Computed values

1. orthorhombic BaCr2VO6 in Cmcm, orthorhombic: r2SCAN+U density 4.64 g/cm3, energy relative to competing phases 60 meV atom⁻¹
2. monoclinic Na7CN2 in C2/m, monoclinic: r²SCAN density 1.36 g/cm3, energy relative to competing phases 34 meV atom⁻¹, crystal binding energy relative to isolated atoms 2.73 eV per atom, density of states at the Fermi energy 0.22 per eV per atom
3. trigonal YMgIn3SnN6 in P3, trigonal: r²SCAN density 6.08 g/cm3, crystal binding energy relative to isolated atoms 4.24 eV per atom
4. orthorhombic TaF3 in Immm, orthorhombic: r2SCAN+rVV10 density 8.02 g/cm3, energy relative to competing phases 312 meV atom⁻¹, crystal binding energy relative to isolated atoms 5.55 eV per atom
5. Rb4Pd2PoSe2S in Pmm2: vdW-DF3-opt2 density 5.27 g/cm3
6. rhombohedral Mg2AlNbO6 in R3, rhombohedral: r²SCAN density 4.37 g/cm3, energy relative to competing phases 52 meV atom⁻¹, crystal binding energy relative to isolated atoms 6.09 eV per atom
7. tetragonal K5Ni2O4F in P4/ncc, tetragonal: r2SCAN+U density 2.72 g/cm3, energy relative to competing phases 40 meV atom⁻¹
8. monoclinic BeSiSe3 in Cc, monoclinic: r2SCAN+rVV10 density 4.25 g/cm3, energy relative to competing phases 82 meV atom⁻¹, crystal binding energy relative to isolated atoms 3.96 eV per atom